DFT results

compound  system  theory  remark  result
bare TiSi2 (001) substrate (C54 phase)  surface Ti atom (bonded to 8 Si, and to Cl of the adsorbate; 0.1 Å above the adsorbate-free surface's top heavy atom; one of 2 alike) beside intact adsorbed WCl5, adsorbed at an areal density of 0.64/nm²  RPBE ΔSCF on r²SCAN+rVV10 geometries  its lab check passed, but had no case like this; the thin slab distorts; the surface is metastable, as it has a lower form; its calibration, in a metal, may not carry over; at best metastable, as a reacted form is lower  binding energy of the Ti 2p3/2 photoemission line (zero at the Fermi level, calibrated using one measured line) 454.04 eV
pristine (101) facet of anatase TiO2  surface Ti atom (bonded to 5 O, and to N of the adsorbate; 0.7 Å below the adsorbate-free surface's top heavy atom; one of 2 alike) beside intact adsorbed SiMe2(NMe2)2, adsorbed at an areal density of 0.86/nm²  PBEsol ΔSCF on r²SCAN+rVV10 geometries  its lab check passed, but had no case like this; its calibration, in a metal, may not carry over; less sure, as electrons probably drifted into a level that the hole pulls down; less sure for a transition metal in a compound  binding energy Eb of the titanium 2p3/2 level with respect to the vacuum level of the surface without adsorbates (calibrated to one measured line) 462.88 eV
bare (110)-oriented tantalum surface  Ti atom (in C6H18N3Ti; bonded to 3 N, and to Ta of the surface) of the adsorbed product of the step Ti(NMe2)4 → Ti(NMe2)3* + NMe2*, adsorbed at an areal density of 0.81/nm²  RPBE ΔSCF on r²SCAN+rVV10 geometries  its lab check passed, but had no case like this; its calibration, in a metal, may not carry over; the product may have lower forms; less sure for a transition metal in a compound  binding energy of the Ti 2p3/2 photoemission line (zero at the Fermi level, calibrated using one measured line) 454.36 eV
amorphous Al2O3 sandwiched between TiN(001) electrodes with 5.2 additional O atoms/nm²  Ti atom (bonded to 5 O at 1.75 to 2.18 Å and 1 N at 2.06 Å; bonded to the added O; 1.9 Å into the amorphous Al2O3 from the electrode's outer plane) at interstitial O (1.7 Å into the amorphous Al2O3 from the electrode's outer plane) in a stack  LAK ΔSCF on r²SCAN geometries  atoms' shifts narrowly missed their lab check; one small model of the interface; the stack has a lower, rebuilt form; includes a wider rearrangement of the stack; atoms move off their sites; a final state screened by an electron from the metal, up to 1 eV under the poorly screened one  Ti 2p3/2 CEBE (zero at EF, scale calibrated to one measured line) 456.31 eV; Ti 2p XPS chemical shift from the mean line of the electrode interior in the defect-free stack 1.39 eV
amorphous SiO2 sandwiched between TiN(001) electrodes with 1.7 additional O atoms/nm²  added Ti atom (bonded to 4 O at 1.85 to 2.02 Å and 1 N at 2.05 Å; 2.1 Å into the amorphous SiO2 from the electrode's outer plane) at Ti on Si's site (2.1 Å into the amorphous SiO2 from the electrode's outer plane) in a stack  PBEsol ΔSCF on r²SCAN geometries  atoms' shifts narrowly missed their lab check; one small model of the interface; a final state screened by an electron from the metal, up to 1 eV under the poorly screened one  Ti 2p3/2 CEBE (zero at EF, scale calibrated to one measured line) 456.33 eV; Ti 2p XPS chemical shift from the mean line of the electrode interior in the defect-free stack 0.78 eV; ΔE_init(Ti 2p) relative to the mean binding energy inside the electrode of the defect-free cell 0.93 eV; screening contribution to the Ti 2p binding-energy shift, referenced to the average inside the electrode of the defect-free stack -0.15 eV
clean TiN(100) surface  surface Ti atom (bonded to 5 N, and to Ga of the adsorbate; 0.1 Å below the adsorbate-free surface's top heavy atom) beside intact adsorbed GaCl3, adsorbed at an areal density of 0.86/nm²  r²SCAN ΔSCF on r²SCAN+rVV10 geometries  its lab check passed, but had no case like this; partly dissociated, with a bond stretched by over 18%; its calibration, in a metal, may not carry over; at best metastable, as a reacted form is lower  binding energy of the Ti 2p3/2 photoemission line (zero at the Fermi level, calibrated using one measured line) 454.87 eV
Ru(0001), with a quarter layer of O in hcp hollows (2×2)  Ti atom (in Br3Ti; bonded to 3 Br, and to O and 2 Ru of the surface) of reacted TiBr4 (split into Br3Ti (on O and Ru) and Br (on Ru)), coverage 0.99 per nm²  RPBE ΔSCF on r²SCAN+rVV10 geometries  its lab check passed, but had no case like this; its calibration, in a metal, may not carry over; other products may be lower; less sure for a transition metal in a compound  binding energy of the Ti 2p3/2 photoemission line (zero at the Fermi level, calibrated using one measured line) 455.05 eV
TiN(111)/o-Hf0.5Zr0.5O2/TiN(111) heterostructure with extra O at an areal density of 5.6 nm⁻²  Ti atom (bonded to 1 C at 2.09 Å and 5 N at 2.10 to 2.17 Å; bonded to the added C; 2.3 Å into the electrode from the electrode's outer plane that the polarization points towards) at C on N's site (1.1 Å into the electrode from the electrode's outer plane that the polarization points towards) in a stack  r²SCAN ΔSCF  atoms' shifts narrowly missed their lab check; one small model of the interface; the oxide has a head-to-head domain wall  Ti 2p3/2 CEBE (zero at EF, scale calibrated to one measured line) 455.08 eV; Ti 2p XPS chemical shift from the mean line of the electrode interior in the defect-free stack -0.07 eV
clean GaAs(110) surface  Ti atom (bonded to 4 N, and to As of the surface) of intact adsorbed Ti(NMe2)4, adsorbed at an areal density of 0.74/nm²  HSE06 ΔSCF on r²SCAN+rVV10 geometries  its lab check passed, but had no case like this; its calibration, in a metal, may not carry over; less sure, as electrons probably drifted into a level that the hole pulls down; less sure for a transition metal in a compound  binding energy Eb of the titanium 2p3/2 level with respect to the vacuum level of the surface without adsorbates (calibrated to one measured line) 461.15 eV
bare (111)-oriented rhodium surface  Ti atom (bonded to 4 Br, and to 4 Rh of the surface) of intact adsorbed TiBr4, adsorbed at an areal density of 1.01/nm²  PBEsol ΔSCF on r²SCAN+rVV10 geometries  its lab check passed, but had no case like this; partly dissociated, with a bond stretched by over 18%; its calibration, in a metal, may not carry over; less sure for a transition metal in a compound  binding energy of the Ti 2p3/2 photoemission line (zero at the Fermi level, calibrated using one measured line) 454.61 eV
bare Ti(0001)  surface Ti atom (bonded to H and 10 Ti; 0.2 Å below the adsorbate-free surface's top heavy atom) beside reacted acetylacetone (enol) (split into C5H7O (on Ti), O (on Ti) and H (on Ti)), coverage 0.84 per nm²  r²SCAN ΔSCF on r²SCAN+rVV10 geometries  its lab check passed, but had no case like this; other products may be lower  binding energy of the Ti 2p3/2 photoemission line (zero at the Fermi level, calibrated using one measured line) 453.48 eV; EB(Ti 2p3/2) − EB(substrate Ti 2p3/2) -0.24 eV; Ti 2p3/2 core-level shift excluding final-state screening, relative to the same line of the substrate -0.13 eV; final-state term of ΔEB(Ti 2p3/2) relative to the substrate peak -0.11 eV